DFT results

Formula & Symmetry & System & Functional & Remark & Result \\
\hline
ordered Ge0.25Si0.75 & R-3, No. 148 & ε_[0001] = +1%, uniaxial & DFT (r2SCAN) & - & cell volume per atom 19.0 Å^3/atom \\
Li2BeSiTe4 & I-4 & at 4 GPa & SG4 & - & one-third of the trace of the high-frequency dielectric tensor 7.566; zero-frequency electronic refractive index (directional average) 2.751; n_e − n_o 0.068 \\
SrZrAu2 & P4/mmm, No. 123 & - & hybrid DFT (HSE06) & - & bulk modulus 77 GPa \\
BaScSiF & P4/nmm, No. 129 & biaxially strained by -1.5% in the (100) plane & HISS & doubtful: the k-points may have missed a band edge, or a crossing of bands & computed electronic band gap 1.57 eV \\